Calculated properties

clean (100) surface of TiN, reaction RuCpEt(CO)2 → Ru(C5H5)Et(CO)* + CO* (RuCpEt(CO)2 = dicarbonyl(cyclopentadienyl)(ethyl)ruthenium) at a full inhibitor layer of aniline (bound by aniline → C6H6N* + ½ H2; 4.5 per nm²), slab cell with a surface area of 1.78 nm²
functional: r²SCAN+rVV10
remark: not checked against measurements; from a constrained structure, not a true saddle
transition-state energy (relative to the separated reactants): 3.15 eV
activation barrier (from the adsorbed state): 3.64 eV
shift of the transition-state energy by the inhibitor (inhibited less uninhibited surface, each at its best site): 3.77 eV

non-crystalline HfO2 with 6.7 surface OH groups per square nanometer, reaction O-H* + HfCpCl3 → O-HfCl3* + CpH (HfCpCl3 = trichloro(cyclopentadienyl)hafnium) at a full inhibitor layer of butanethiol (bound by BuSH + OH* → C4H9S* + H2O; 3.3 per nm²), less one molecule per cell,, slab cell with a surface area of 1.19 nm²
functional: ωB97M-V//r²SCAN+rVV10
remark: not checked against measurements; one patch of a glass that a learned potential made
transition-state energy (relative to the separated reactants): 0.11 eV
activation barrier (from the adsorbed state): 1.76 eV
shift of the transition-state energy by the inhibitor (inhibited less uninhibited surface, each at its best site): 1.24 eV
reaction energy (from the separated reactants to the adsorbed products): -0.59 eV
reaction energy (from the separated reactants to the separated products): -0.75 eV

bare tungsten(110), reaction SiH3(NSi2H6) → SiH3(NSi2H6)* (between the inhibitors) at a full inhibitor layer of aniline (bound by aniline → C6H6N* + ½ H2; 2.7 per nm²), slab cell with a surface area of 1.48 nm²
functional: r²SCAN+rVV10
remark: not checked against measurements; the inhibitors move aside, over an unknown barrier; the top may be a constrained point on the way into the layer
transition-state energy (relative to the separated reactants): -0.35 eV
activation barrier (from the adsorbed state): 0.30 eV

bare Ru(0001), reaction Ru(EtCp)2 → C14H17Ru* + H* (by C-H scission; Ru(EtCp)2 = bis(ethylcyclopentadienyl)ruthenium) at a full inhibitor layer of acetone (bound by acetone → C3H5O* + ½ H2; 4.4 per nm²), less one molecule per cell,, 1.57 nm² cell
functional: rev-vdW-DF2//r²SCAN+rVV10
remark: not checked against measurements; an unconfirmed saddle; the inhibitors move aside, over an unknown barrier
transition-state energy (relative to the separated reactants): -0.06 eV
activation barrier (from the adsorbed state): 0.93 eV
shift of the transition-state energy by the inhibitor (inhibited less uninhibited surface, each at its best site): 1.78 eV

bare Cu(111), reaction Ru(EtCp)2 → C14H17Ru* + H* (by C-H scission; Ru(EtCp)2 = bis(ethylcyclopentadienyl)ruthenium) at a full inhibitor layer of 1,3-diisopropylimidazol-2-ylidene (bound by IiPr → IiPr*; 1.3 per nm²), 1.48 nm² cell
functional: optB88-vdW//r²SCAN+rVV10
remark: not checked against measurements
transition-state energy (relative to the separated reactants): 1.43 eV
activation barrier (from the adsorbed state): 2.42 eV
shift of the transition-state energy by the inhibitor (inhibited less uninhibited surface, each at its best site): 1.25 eV
reaction energy (from the separated reactants to the adsorbed products): 0.78 eV

amorphous SiO2 with 4.1 OH per nm², reaction O-H* + Ir(acac)3 → O-Ir(acac)2* + Hacac (Ir(acac)3 = tris(acetylacetonato)iridium) at a full inhibitor layer of (dimethylamino)trimethylsilane (bound by SiMe3(NMe2) + H* → SiC3H9* + C2H7N; 2.8 per nm²), less one molecule per cell,, 1.45 nm² cell
functional: optB88-vdW//r²SCAN+rVV10
remark: not checked against measurements; from a constrained structure, not a true saddle; one patch of a glass that a learned potential made; the slab has a lower form; the top may be a constrained point on the way into the layer
transition-state energy (relative to the separated reactants): 0.24 eV